Calculated properties

| Compound | System | Method | Shortest bond from adsorbate F to surface Co [Å] |
|---|---|---|---|
| XeF<sub>2</sub>/Co(0001), clean surface | coverage 1.19 per nm², reacted: split into Xe (unbound) and 2 × F (on Co), 2 Xe-F bonds opened | rev-vdW-DF2 | 2.02 |